| compound | space group | method | result | lab value |
|---|---|---|---|---|
| tetragonal Tl2PtCl4 | P4/mmm | DFT (r2SCAN) | ρ_calc 5.74 g/cm³; energy relative to the most stable decomposition products 5 meV atom⁻¹; crystal binding energy relative to isolated atoms 3.12 eV atom⁻¹ | - |
| tetragonal CsAgCoF6 | P41 | DFT (r2SCAN) | ρ_calc 4.51 g/cm³; energy relative to the most stable decomposition products 12 meV atom⁻¹; crystal binding energy relative to isolated atoms 3.65 eV atom⁻¹ | - |
| Ba2AgTaO6 | I4/mmm | DFT (r2SCAN) | ρ_calc 7.68 g/cm³; energy relative to the most stable decomposition products 70 meV atom⁻¹; crystal binding energy relative to isolated atoms 5.64 eV atom⁻¹; electronic density of states at the Fermi level N(E_F) 0.25 per eV per atom | - |
| orthorhombic MgOsSi | Pnma | DFT (r2SCAN) | ρ_calc 8.69 g/cm³; energy relative to the most stable decomposition products -92 meV atom⁻¹; crystal binding energy relative to isolated atoms 5.21 eV atom⁻¹; electronic density of states at the Fermi level N(E_F) 0.36 per eV per atom | - |
| KVMo2O8 | P-3m1 | r²SCAN+rVV10 | ρ_calc 3.59 g/cm³; crystal binding energy relative to isolated atoms 5.69 eV atom⁻¹ | - |
| orthorhombic LaI3 | Cmcm | DFT (r2SCAN) | ρ_calc 5.20 g/cm³; energy relative to the most stable decomposition products -176 meV atom⁻¹; crystal binding energy relative to isolated atoms 3.70 eV atom⁻¹ | density 5.6 g/cm³ (orthorhombic, 298 K), cohesive energy 3.67 eV per atom (heats of formation) |
| CaCo2MnO6 | Cmcm | DFT (r2SCAN) | ρ_calc 4.58 g/cm³; energy relative to the most stable decomposition products -26 meV atom⁻¹; crystal binding energy relative to isolated atoms 5.19 eV atom⁻¹ | - |
| tetragonal Pd5HgP | P4/mmm | DFT (r2SCAN) | ρ_calc 11.57 g/cm³; energy relative to the most stable decomposition products -32 meV atom⁻¹; crystal binding energy relative to isolated atoms 3.89 eV atom⁻¹; electronic density of states at the Fermi level N(E_F) 0.35 per eV per atom | - |
| tetragonal Co4Ni | P4/mmm | DFT (r2SCAN) | ρ_calc 8.99 g/cm³; energy relative to the most stable decomposition products 54 meV atom⁻¹; crystal binding energy relative to isolated atoms 4.68 eV atom⁻¹; electronic density of states at the Fermi level N(E_F) 0.90 per eV per atom | - |
| quartz-type BeF2 | P3121 | DFT (PBE) | ρ_calc 2.17 g/cm³; crystal binding energy relative to isolated atoms 5.27 eV atom⁻¹ | BeF2 (amorphous, vitreous): density 2 g/cm³; BeF2 (phase not stated): cohesive energy 5.189 eV per atom (atomization energy of the solid, per formula unit) |
| AgAuS | Fddd | r²SCAN+rVV10 | ρ_calc 9.10 g/cm³; crystal binding energy relative to isolated atoms 3.43 eV atom⁻¹ | AgAuS (petrovskaite): density 9.44 g/cm³ (X-ray density) |
| monoclinic Cs2NiO3 | C2/m | DFT (r2SCAN) | ρ_calc 4.20 g/cm³; crystal binding energy relative to isolated atoms 3.59 eV atom⁻¹ | - |
| orthorhombic TlTcO4 | - | DFT (r2SCAN) | ρ_calc 5.82 g/cm³; energy relative to the most stable decomposition products 6 meV atom⁻¹; crystal binding energy relative to isolated atoms 4.75 eV atom⁻¹ | - |
| orthorhombic Tm2NiGe6 | Amm2 | DFT (r2SCAN) | ρ_calc 8.27 g/cm³; energy relative to the most stable decomposition products 18 meV atom⁻¹; electronic density of states at the Fermi level N(E_F) 0.22 per eV per atom | - |
| Cu2Te | Fm-3m | DFT (r2SCAN) | ρ_calc 7.39 g/cm³; energy relative to the most stable decomposition products 168 meV atom⁻¹; crystal binding energy relative to isolated atoms 3.26 eV atom⁻¹ | Cu2Te (hexagonal, P6/mmm): density 7.27 g/cm³; Cu2Te (phase not stated): cohesive energy 3.18 eV per atom (heats of formation) |
| rhombohedral SrSn2P2 | R-3m | r²SCAN+rVV10 | ρ_calc 4.99 g/cm³; energy relative to the most stable decomposition products -35 meV atom⁻¹; crystal binding energy relative to isolated atoms 3.82 eV atom⁻¹ | - |
| trigonal PbBi2O6 | P-31m | DFT (r2SCAN) | ρ_calc 8.30 g/cm³; energy relative to the most stable decomposition products 69 meV atom⁻¹; crystal binding energy relative to isolated atoms 3.70 eV atom⁻¹ | - |
| cubic Ca3GdSbTe3 | Pm-3m | DFT (r2SCAN) | ρ_calc 5.08 g/cm³; energy relative to the most stable decomposition products 155 meV atom⁻¹; crystal binding energy relative to isolated atoms 4.08 eV atom⁻¹; electronic density of states at the Fermi level N(E_F) 0.20 per eV per atom | - |
| cubic Gd3CdC | Pm-3m | DFT (r2SCAN) | ρ_calc 8.00 g/cm³; energy relative to the most stable decomposition products 4 meV atom⁻¹; crystal binding energy relative to isolated atoms 4.49 eV atom⁻¹; electronic density of states at the Fermi level N(E_F) 0.44 per eV per atom | - |
| Cu2ZrIn | Fm-3m | DFT (PBE) | ρ_calc 8.28 g/cm³; energy relative to the most stable decomposition products -36 meV atom⁻¹; crystal binding energy relative to isolated atoms 4.13 eV atom⁻¹; electronic density of states at the Fermi level N(E_F) 0.35 per eV per atom | - |
| As3O3Br3 | P-31m | r²SCAN+D4 | ρ_calc 3.57 g/cm³; energy relative to the most stable decomposition products 75 meV atom⁻¹ | - |
| rhombohedral LuRuCdH6 | R3m | DFT (PBEsol) | ρ_calc 8.32 g/cm³; electronic density of states at the Fermi level N(E_F) 0.23 per eV per atom | - |
| TlAgAlF5 | Amm2 | DFT (r2SCAN) | ρ_calc 5.73 g/cm³; crystal binding energy relative to isolated atoms 4.25 eV atom⁻¹ | - |
| tetragonal ThB4 | P4/mbm | DFT (PBE) | ρ_calc 8.44 g/cm³; energy relative to the most stable decomposition products -143 meV atom⁻¹; crystal binding energy relative to isolated atoms 6.88 eV atom⁻¹; electronic density of states at the Fermi level N(E_F) 0.23 per eV per atom | density 8.45 g/cm³ (tetragonal), cohesive energy 6.38 eV per atom (tetragonal, atomization energy from thermochemical data at 298 K) |
| cubic MgNi5 | F-43m | DFT (r2SCAN) | ρ_calc 7.39 g/cm³; crystal binding energy relative to isolated atoms 4.12 eV atom⁻¹; electronic density of states at the Fermi level N(E_F) 1.137 per eV per atom | - |
| monoclinic MgH(BH4) | P21 | DFT (r2SCAN) | ρ_calc 1.05 g/cm³; energy relative to the most stable decomposition products 75 meV atom⁻¹; crystal binding energy relative to isolated atoms 2.98 eV atom⁻¹ | - |
| orthorhombic Co2F7 | C2221 | r²SCAN+U | ρ_calc 3.94 g/cm³; energy relative to the most stable decomposition products 42 meV atom⁻¹ | - |
| tetragonal Ni7Pd | P4/mmm | DFT (r2SCAN) | ρ_calc 9.65 g/cm³; energy relative to the most stable decomposition products 28 meV atom⁻¹; crystal binding energy relative to isolated atoms 4.56 eV atom⁻¹; electronic density of states at the Fermi level N(E_F) 1.21 per eV per atom | - |
| tetragonal K2ThCl6 | I4/mmm | DFT (r2SCAN) | ρ_calc 2.82 g/cm³; energy relative to the most stable decomposition products -6 meV atom⁻¹; crystal binding energy relative to isolated atoms 4.14 eV atom⁻¹ | - |
| YFeO3 | Pnma | r²SCAN+rVV10 | ρ_calc 5.17 g/cm³; energy relative to the most stable decomposition products 41 meV atom⁻¹; crystal binding energy relative to isolated atoms 6.40 eV atom⁻¹ | density 5.667 g/cm³ (perovskite, from unit-cell volume) |
| tetragonal RbMgP | P4/nmm | r²SCAN+rVV10 | ρ_calc 2.97 g/cm³; energy relative to the most stable decomposition products -118 meV atom⁻¹; crystal binding energy relative to isolated atoms 2.86 eV atom⁻¹ | - |
| orthorhombic CsNaS3 | Cmc21 | r²SCAN+rVV10 | ρ_calc 2.73 g/cm³; crystal binding energy relative to isolated atoms 3.06 eV atom⁻¹ | - |